Computed values

[r²SCAN] Nb3Au [Pm-3n], Sb substituting for Nb, 2.08% Sb: density of states within about 0.4 eV of the Fermi level = 1.052 states/eV per atom
[r²SCAN] Nb2MoAl3N6 [P3m1], neutral N vacancy (next to 1 Mo and 3 Nb), 48-atom cell (remark: doubtful: the cells may differ in a second way, such as a distortion that only some of them made, so their differences needn't come from the stated change): density of states within about 0.4 eV of the Fermi level = 0.293 states/eV per atom
[PBEsol] orthorhombic Pd₃B [Pnma], Co substituting for Pd (14-fold site), substituted fraction x = 1/24: density of states within about 0.4 eV of the Fermi level = 0.466 states/eV per atom, spin polarisation near the Fermi level = -15.53 %, net spin moment of the cell = 1.129 μB, largest spin moment on one atom = 1.208 μB
[r²SCAN] monoclinic ordered PtS₁.₂₅Te₀.₇₅ [Pm], neutral missing Pt atom (site 1 of 4), 24 atoms per supercell: density of states within about 0.4 eV of the Fermi level = 0.332 states/eV per atom
[PBEsol] trigonal MoZr₂HfN₄ [P3m1], C substituting for N (next to 3 Hf and 3 Mo), substituted fraction x = 1/16: density of states within about 0.4 eV of the Fermi level = 0.489 states/eV per atom
[LDA] orthorhombic ordered Hf₀.₂₅Ti₀.₇₅N [Pmmm]: density of states within about 0.4 eV of the Fermi level = 0.399 states/eV per atom
[rev-vdW-DF2] rhombohedral Al₂V₅C₃ [R3̄m]: density of states within about 0.4 eV of the Fermi level = 0.519 states/eV per atom
[r2SCAN+SOC] orthorhombic La₄Mg₃ [Cmmm], Cd substituting for Mg, substituted fraction x = 1/12: density of states within about 0.4 eV of the Fermi level = 1.292 states/eV per atom
[optB88-vdW] monoclinic Sn₅Ge₂Si₅ [Pm], Ga substituting for Sn (next to 1 Ge and 3 Sn), substituted fraction x = 1/10: density of states within about 0.4 eV of the Fermi level = 0.122 states/eV per atom
[rev-vdW-DF2] rhombohedral Cu₄Ca₃ [R3̄], neutral native Ca interstitial, 28 atoms per supercell (remark: doubtful: the cell, or its vacuum, may be too small for this result): density of states within about 0.4 eV of the Fermi level = 0.525 states/eV per atom
[HSE06] monoclinic ordered Ge₁.₅Si₃.₅C [Cm], B substituting for C (next to 2 Ge and 2 Si), substituted fraction x = 1/6: density of states within about 0.4 eV of the Fermi level = 0.069 states/eV per atom
[TM] SrMg6In6 [C2/m], neutral Mg vacancy (site 2 of 3), 26-atom cell: density of states within about 0.4 eV of the Fermi level = 0.436 states/eV per atom
[rev-vdW-DF2] trigonal Cu₂IrMg₃ [P3̄m1], neutral Cu antisite on the Mg site (next to 5 Cu and 3 Ir), 48 atoms per supercell: density of states within about 0.4 eV of the Fermi level = 0.324 states/eV per atom
[PBEsol] Mn2Ge [P63/mmc], Si substituting for Ge, 1 in 12: density of states within about 0.4 eV of the Fermi level = 0.960 states/eV per atom, spin polarisation near the Fermi level = -10.65 %, net spin moment of the cell = 47.84 μB, largest spin moment on one atom = 2.142 μB
[optB86b-vdW] PtNb2S4Se2 [C2/m]: density of states within about 0.4 eV of the Fermi level = 0.175 states/eV per atom
[r²SCAN] tetragonal AlZnFe₂ [I4̄m2], Cd substituting for Zn, substituted fraction x = 1/9: density of states within about 0.4 eV of the Fermi level = 0.516 states/eV per atom, spin polarisation near the Fermi level = -48.08 %, net spin moment of the cell = 45.18 μB, largest spin moment on one atom = 2.708 μB
[HSE06] rhombohedral WTa₃O₆ [R3], Hf substituting for Ta (site 3 of 3), substituted fraction x = 1/12 (remark: doubtful: the cells may differ in a second way, such as a distortion that only some of them made, so their differences needn't come from the stated change): density of states within about 0.4 eV of the Fermi level = 0.174 states/eV per atom
[HISS] NiB [Cmcm], Br substituting for B, 1 in 12: density of states within about 0.4 eV of the Fermi level = 0.213 states/eV per atom
[r2SCAN-L] tetragonal AlPt₃Y₂Si₄ [P4̄m2]: density of states within about 0.4 eV of the Fermi level = 0.287 states/eV per atom
[PBEsol] hexagonal AlNb₄C₂As [P6̄m2], neutral missing Nb atom (site 1 of 2), 32 atoms per supercell: density of states within about 0.4 eV of the Fermi level = 0.383 states/eV per atom
[r2SCAN+SOC] trigonal ordered HfTa₀.₅Nb₁.₅C₃ [P3̄m1]: density of states within about 0.4 eV of the Fermi level = 0.309 states/eV per atom
[PBEsol] tetragonal In₄CuPd [I422]: density of states within about 0.4 eV of the Fermi level = 0.387 states/eV per atom
[rVV10] Ti2WMoTe8 [Pmm2], Cr substituting for Mo, 1 in 4: density of states within about 0.4 eV of the Fermi level = 0.724 states/eV per atom, spin polarisation near the Fermi level = -1.23 %, net spin moment of the cell = 2.894 μB, largest spin moment on one atom = 2.482 μB
[PBEsol] trigonal MoNbTaP₃ [P3m1], W substituting for Ta, substituted fraction x = 1/4: density of states within about 0.4 eV of the Fermi level = 0.369 states/eV per atom
[HISS] cubic trichromium silicide [Pm3̄n], Nb substituting for Cr, substituted fraction x = 1/24: density of states within about 0.4 eV of the Fermi level = 0.405 states/eV per atom
[HSE06] tetragonal Cu₄Sr₂GeAs₃ [P4̄m2], neutral Ge antisite on the As site (5-fold site), 30 atoms per supercell: density of states within about 0.4 eV of the Fermi level = 0.263 states/eV per atom
[PBEsol] AlB2-type niobium diboride: density of states within about 0.4 eV of the Fermi level = 0.321 states/eV per atom
[HSE12s+SOC] AgNbTaS₄, neutral Ag antisite on the Nb site in a sheet, 28 atoms per supercell: density of states within about 0.4 eV of the Fermi level = 0.322 states/eV per atom
[PBEsol] hexagonal PdCa₆Sb₂ [P6̄2m]: density of states within about 0.4 eV of the Fermi level = 0.593 states/eV per atom, shear modulus (Hill average) = 21.53 GPa, Young's modulus (Hill average) = 54.72 GPa, elastic constant C11 = 68.91 GPa, elastic constant C12 = 26.39 GPa, elastic constant C13 = 26.24 GPa
[HISS] hexagonal CrTi [P6₃/mmc], Fe substituting for Cr, substituted fraction x = 1/18 (remark: doubtful: the cell isn't fully relaxed): density of states within about 0.4 eV of the Fermi level = 0.598 states/eV per atom
[r2SCAN+SOC] Ni5InTe [P4/mmm], neutral In vacancy, 28-atom cell: density of states within about 0.4 eV of the Fermi level = 0.699 states/eV per atom
[r2SCAN+SOC] HfZr3Sb2P2 [P3m1], neutral Zr vacancy (site 1 of 3), 32-atom cell: density of states within about 0.4 eV of the Fermi level = 0.426 states/eV per atom